First-principles data

| compound | space group | case | theory | near-Fermi-level density of states (DOS, window half-width ≈ 0.4 eV) [states/eV per atom] |
|---|---|---|---|---|
| Nb₃Mo₁₃ | Amm2, orthorhombic | neutral vacancy on the Mo sublattice (V(Mo)) (site 5 of 7), 32-atom cell | r²SCAN | 0.594 |